DFT results

Task: estimate the LAK on r²SCAN geometries result for a Zn atom (bonded to 5 O; 2.62 Å from the defect) at interstitial H (charge +1; as a hydroxyl; nearest metals Ga at 2.3 Å, In at 2.5 Å, Ga at 2.5 Å, Zn at 2.6 Å and Ga at 2.7 Å) in amorphous InGaZnO4 quenched at 270 K/ps (remark: such values missed their lab check; a learned potential made the glass).
Answer: electric quadrupole interaction constant C_Q(⁶⁷Zn) 21.0 MHz